Calculated properties

Formula, Symmetry, Theory, Shear modulus [GPa], Young's modulus [GPa]
BaTe2O6, Cmcm, r2SCAN+rVV10, 41, 107
Ti2TaSi2, P4/mbm, r²SCAN, 118, 288
GeV4Se4S4, F-43m, r²SCAN, 38, 92
C4H4N8, P21/c, r²SCAN, 7, 17
V3CAs, Cmcm, r²SCAN, 87, 229
YMoN3, Pna21, r²SCAN, 74.8, 195
MoP2O7, C2, r2SCAN+U, 50, 134
Fe4Co, I4/mmm, r²SCAN, 94, 242
Th2Ni2Pd, P4/mbm, r²SCAN, 30, 83
MgPdTe, F-43m, r²SCAN, 24, 66
AcSb, Fm-3m, r²SCAN, 31.8, 79
ordered Ga0.5Al0.5N, P3m1, r²SCAN, 122, 306
Sr3Pd4As4, Pmmm, r²SCAN, 37, 96
Cs2Te, Fm-3m, r2SCAN+rVV10, 4, 10
Sc3FeAl3Ge2, P-62m, r²SCAN, 83, 197
Ag2HgSiSeS3, Cm, r²SCAN, 16, 42.9
Cd2OTe, I-42d, r²SCAN, 15, 41
ordered In0.75Ga0.25P, P-43m, r2SCAN+rVV10, 38, 98
CrIrO4, Cmmm, r²SCAN, 115, 299
Li4ScF7, P-1, r²SCAN, 19, 49
KScP2O7, P21/c, r²SCAN, 32, 78
Na2Mg(SO4)2, P-3, r²SCAN, 25, 66
Ti5Al2C3, R-3m, r²SCAN, 131.6, 309
SnV2O6, C2/m, r2SCAN+U, 109, 281
Fe2Co3Al, P-3m1, r²SCAN, 123, 307
pyrochlore Er2V2O7, -, r²SCAN, 101, 262
MgCdFe4O8, F-43m, r2SCAN+U, 61, 164
MgBeSi2As4, I-4, r²SCAN, 44, 109
Zr2Nb2C3, R-3m, r²SCAN, 142, 352
Na2MgGeO4, I-4, r²SCAN, 28.1, 73.9
Rh3In2Sn2, C2/m, r²SCAN, 33, 88.8
ScNiRu, Imma, r²SCAN, 67, 178